Compound  System  Theory  Remark  Result
scandium–lead neutral-atom pair in isolation  lowest state found, referenced to the free atoms  scalar-relativistic PBE0  not checked against measurements; lacks spin-orbit coupling, which matters here  interaction energy (1 Å apart) 191.3 eV; interaction energy (1.1 Å apart) 128.5 eV; interaction energy (1.2 Å apart) 87.53 eV; interaction energy (1.3 Å apart) 59.77 eV; interaction energy (1.4 Å apart) 40.87 eV; interaction energy (1.5 Å apart) 27.71 eV
beryllium–calcium neutral-atom pair in isolation  lowest state found, referenced to the free atoms  scalar-relativistic PBE0  not checked against measurements  interaction energy (0.3 Å apart) 853.8 eV; interaction energy (0.35 Å apart) 594.1 eV; interaction energy (0.4 Å apart) 427.1 eV; interaction energy (0.45 Å apart) 317.3 eV; interaction energy (0.5 Å apart) 243.4 eV; interaction energy (0.6 Å apart) 153.9 eV
an isolated pair of neutral Si and Pd atoms  lowest electronic state found, relative to the separate atoms  scalar-relativistic LDA  not checked against measurements  interaction energy (0.2 Å apart) 11474.8 eV; interaction energy (0.25 Å apart) 7033.9 eV; interaction energy (0.3 Å apart) 4633.6 eV; interaction energy (0.35 Å apart) 3227.1 eV; interaction energy (0.4 Å apart) 2286.4 eV; interaction energy (0.45 Å apart) 1634.7 eV
helium–manganese neutral-atom pair in isolation  lowest state found, referenced to the free atoms  scalar-relativistic LDA  not checked against measurements  interaction energy (3.25 Å apart) 0.002 eV
zirconium–technetium neutral-atom pair in isolation  lowest state found, referenced to the free atoms  scalar-relativistic Hartree-Fock  not checked against measurements  interaction energy (0.7 Å apart) 847.8 eV; interaction energy (0.8 Å apart) 516.3 eV; interaction energy (0.9 Å apart) 310.1 eV; interaction energy (1 Å apart) 185.8 eV; interaction energy (1.1 Å apart) 112.2 eV; interaction energy (1.2 Å apart) 67.99 eV
bromine–tungsten neutral-atom pair in isolation  lowest state found, referenced to the free atoms  scalar-relativistic Hartree-Fock  not checked against measurements  interaction energy (0.8 Å apart) 534.9 eV; interaction energy (0.9 Å apart) 333.6 eV; interaction energy (1 Å apart) 213.5 eV
an isolated pair of neutral Ge and Br atoms  lowest electronic state found, relative to the separate atoms  scalar-relativistic MP2  not checked against measurements  interaction energy (0.25 Å apart) 11332.3 eV; interaction energy (0.6 Å apart) 1016.3 eV; interaction energy (0.7 Å apart) 567.4 eV; interaction energy (0.8 Å apart) 325.1 eV; interaction energy (0.9 Å apart) 196.7 eV; interaction energy (1 Å apart) 124.3 eV
iron–hafnium neutral-atom pair in isolation  lowest state found, referenced to the free atoms  scalar-relativistic CCSD(T)  not checked against measurements  interaction energy (0.3 Å apart) 10261.2 eV; interaction energy (0.35 Å apart) 6806.3 eV; interaction energy (0.4 Å apart) 4595.1 eV; interaction energy (0.8 Å apart) 364.3 eV; interaction energy (0.9 Å apart) 205.1 eV